When Ga3AlPBi2As (Pmm2) is calculated with r²SCAN, the mean distance from Bi to its 4 nearest neighbours is 2.684 Å.